Computed values

ZnNbVO6 (Cm) was studied in PET-OMat-S (machine-learned potential), where its volume equals 12.3 Å³/atom.

InN2Zr (Fd-3m) was studied in r2SCAN, where its volume equals 12.5 Å³/atom.

Within r2SCAN, La3Mg3PdPt2 (P-62m) (ε_biax = -0.5% in the (0001) plane) is found to have a volume of 23.5 Å³/atom.

AgCu2Ni3Sb2 (R3m) was studied in r2SCAN, where its volume equals 14.4 Å³/atom.